First-principles data

Task: estimate the PET-MAD-S 1.6 (machine-learned potential) result for Cu5InF8 (C2/m) (remark: doubtful: it relaxed to a cell whose proportions differ from the given one's by over 8%).
Answer: lowest optical-branch frequency at the BZ center (negative for an imaginary mode) -28.02 cm^-1

Q: What does PET-OMat-S (machine-learned potential) give for Sc3BiN2 (P63/mmc)?
A: The lowest optical-branch frequency at the BZ center (negative for an imaginary mode) is 39.56 cm^-1.

Task: estimate the PET-OMat-S (machine-learned potential) result for Ru6Ge2Si (P-62m).
Answer: lowest optical-branch frequency at the BZ center (negative for an imaginary mode) 49.82 cm^-1

Q: What does PBEsol give for neptunium (P4/nmm) (+1.2% biaxial strain in the (001) plane)?
A: The lowest optical-branch frequency at the BZ center (negative for an imaginary mode) is 75.11 cm^-1.

Task: estimate the LDA result for sudovikovite (platinum diselenide).
Answer: lowest optical-branch frequency at the BZ center (negative for an imaginary mode) 163.4 cm^-1

Q: What does SevenNet-l3i5 (machine-learned potential) give for Mo2WIn3O12 (C2/m)?
A: The lowest optical-branch frequency at the BZ center (negative for an imaginary mode) is 76.03 cm^-1.

Task: estimate the PET-MAD-S 1.6 (machine-learned potential) result for AgCu4Mg3Zn (Fmm2).
Answer: lowest optical-branch frequency at the BZ center (negative for an imaginary mode) 67.08 cm^-1

Task: estimate the PET-OMAD-S (machine-learned potential) result for AlInS2 (R3m).
Answer: lowest optical-branch frequency at the BZ center (negative for an imaginary mode) 40.82 cm^-1